DFT-LDA predicts that WPd3 in Fmmm has a density of states N(E) averaged over approximately EF ± 0.4 eV of 0.665 states/eV per atom.

r2SCAN meta-GGA gives a Ge atom occupying a Pd lattice site (Ge_Pd) in TiPd2 in I4/mmm (substitution level 1/18) a density of states N(E) averaged over approximately EF ± 0.4 eV of 0.516 states/eV per atom.

DFT (PBEsol) gives a P atom occupying a Te lattice site (P_Te) (site 3 of 3) in Y8Sb3Te4 in C2/m (substitution level 1/8) a density of states N(E) averaged over approximately EF ± 0.4 eV of 0.438 states/eV per atom.

DFT (PBEsol) predicts that a Mo atom occupying a vanadium lattice site (Mo_V) in Ti4VN4 in I4/m (substitution level 1/4) has a density of states N(E) averaged over approximately EF ± 0.4 eV of 0.434 states/eV per atom.

HSE06 hybrid DFT predicts that Sn substituting for Al in MgSc2Ru4Al in P4/mmm (1 in 4) has a density of states N(E) averaged over approximately EF ± 0.4 eV of 0.681 states/eV per atom.

HSE03 predicts that MgNi5AsP in C2/c has a density of states N(E) averaged over approximately EF ± 0.4 eV of 0.429 states/eV per atom.

BEEF-vdW gives a P atom occupying a N lattice site (P_N) (site 3 of 4) in V2W3CN4 in Amm2 (substitution level 1/20) a density of states N(E) averaged over approximately EF ± 0.4 eV of 0.393 states/eV per atom.

DFT (PBEsol) gives a Ge atom occupying a Si lattice site (Ge_Si) in Hf6NiSi2 in P-62m (substitution level 1/6) a density of states N(E) averaged over approximately EF ± 0.4 eV of 0.860 states/eV per atom.

WC predicts that Cu substituting for Mg in BaCa2Mg in P4/mmm (1 in 8) has a density of states N(E) averaged over approximately EF ± 0.4 eV of 1.149 states/eV per atom.

r²SCAN+SOC gives a neutral vacant B site (Va_B) (site 1 of 3) in VW3Cr2B4 in C2 (supercell size: 30 atoms) a density of states N(E) averaged over approximately EF ± 0.4 eV of 0.474 states/eV per atom.

r2SCAN meta-GGA gives MgLa2IrRh2Ga4 in I212121 a density of states N(E) averaged over approximately EF ± 0.4 eV of 0.676 states/eV per atom and a MgLa2Ir3Ga4–MgLa2Rh3Ga4 mixing energy (P-4m2 endmembers as reference) of 0.201 meV/atom.

optB88-vdW predicts that a neutral vacant Zr site (Va_Zr) (13-fold site) in Zr6RhAs2 in P31m (supercell size: 27 atoms) has a density of states N(E) averaged over approximately EF ± 0.4 eV of 0.895 states/eV per atom.

MGGAC gives Ca2RhPt3 in R-3m a density of states N(E) averaged over approximately EF ± 0.4 eV of 0.493 states/eV per atom.

HSEsol predicts that a Zn atom occupying an Ag lattice site (Zn_Ag) (site 3 of 4) in Au5Ag4In6 in Cm (substitution level 1/12) has a density of states N(E) averaged over approximately EF ± 0.4 eV of 0.306 states/eV per atom.

HSE06 hybrid DFT gives a neutral Ce vacancy in CeMo2CSi2 in P4/mmm (24-atom cell) a density of states N(E) averaged over approximately EF ± 0.4 eV of 0.412 states/eV per atom.

r2SCAN meta-GGA gives Zn substituting for Ga in Mg3GaSn4 in Pmmm (1 in 4) (remark: doubtful) a density of states N(E) averaged over approximately EF ± 0.4 eV of 0.359 states/eV per atom.

DFT (PBEsol) gives a neutral Pt vacancy (site 2 of 5) in Pt12Pd3Ga in P4/mmm (32-atom cell) a density of states N(E) averaged over approximately EF ± 0.4 eV of 1.241 states/eV per atom.

DFT-LDA predicts that a Ta atom occupying a W lattice site (Ta_W) (site 1 of 2) in W2VSnS8 in Cm (substitution level 1/4) has a density of states N(E) averaged over approximately EF ± 0.4 eV of 0.565 states/eV per atom, a spin polarization P close to the Fermi level of -2.36 %, a total magnetic moment per cell of 0.562 Bohr magnetons and a maximum local spin moment of 0.263 Bohr magnetons.

r²SCAN+D3(BJ) predicts that the neutral B interstitial (B_i) in Sr2Pd2Zn3 in C2/m (supercell size: 28 atoms) has a density of states N(E) averaged over approximately EF ± 0.4 eV of 0.403 states/eV per atom.

r2SCAN meta-GGA gives Ag2SnGeTe4 in Fmm2 a density of states N(E) averaged over approximately EF ± 0.4 eV of 0.150 states/eV per atom.

r2SCAN meta-GGA predicts that Ti substituting for Y in YWO4 in C2/c (1 in 4) has a density of states N(E) averaged over approximately EF ± 0.4 eV of 0.184 states/eV per atom, a spin polarization P close to the Fermi level of 45.15 %, a total magnetic moment per cell of 3 Bohr magnetons and a maximum local spin moment of 0.886 Bohr magnetons.

rev-vdW-DF2 gives Ti3Ta3Si4 in C2 a density of states N(E) averaged over approximately EF ± 0.4 eV of 0.383 states/eV per atom.

r2SCAN meta-GGA predicts that La2AgBi in P4/mmm has a density of states N(E) averaged over approximately EF ± 0.4 eV of 0.841 states/eV per atom.

r²SCAN+rVV10 predicts that a Co atom occupying an Au lattice site (Co_Au) in Nb3Au2 in I4/mmm (with 25% cobalt) has a density of states N(E) averaged over approximately EF ± 0.4 eV of 0.832 states/eV per atom.